Computed values

## RbSe4TlY2 [P-6m2]
rMS-RPBEl results
m_e*: 0.76 m0